Computed values

cotunnite-type barium bromide, (001) surface, 9.9 Å thick film
functional: PBEsol
electron affinity (EA): 2.0 eV